Simulation summary

fergusonite YNbO4 (C2/c) by r2SCAN meta-GGA -> low-frequency dielectric constant 20
orthorhombic AlInGaPSb2 (C2221) by DFT (PBEsol) -> average volume per atom 27 Å3/atom